First-principles data

r²SCAN gives BaCa(BO3)F (space group Cm) a shear elastic modulus of 24.3 GPa, a Young's modulus (Y) of 66.0 GPa, a Poisson ratio of 0.36, a ρ of 4.13 g/cm3, a bulk modulus (K) of 77.7 GPa and a universal anisotropy index (5G_V/GR + KV/KR − 6) of 3.0.